Cs3VO4 [Imm2]
functional: r2SCAN meta-GGA
electron band mass: 0.76 mₑ

LaTaSi3 [P63/mmc]
functional: TPSS
average DOS within approximately ±0.2 eV of the Fermi level: 0.443 states/eV per atom

Y2AgAuTe [P-6m2]
functional: HISS
frequency of the lowest Γ-point optical mode (negative values denote imaginary frequencies): 50.61 cm-1

ScIn3N4 [P-43m]
functional: MACE-MPA-0 (machine-learned potential)
frequency of the lowest Γ-point optical mode (negative values denote imaginary frequencies): 111.4 cm-1

hexagonal La$_2$YScO$_6$ [P$\bar{6}$m2, hexagonal]
functional: r2SCAN+D3(BJ)
electron band mass: 0.56 mₑ

Ti2Se [P63/mmc]
functional: optB88-vdW
frequency of the lowest Γ-point optical mode (negative values denote imaginary frequencies): 100.7 cm-1

CdHgZn3S5 [Imm2]
functional: DD-RSH-CAM
calculated smallest valence-to-conduction band gap at the same k-point: 2.634 eV

AuCu2Mg [P4/mmm, no. 123]
functional: vdW-DF-cx
formation energy per atom: -0.21 eV atom⁻¹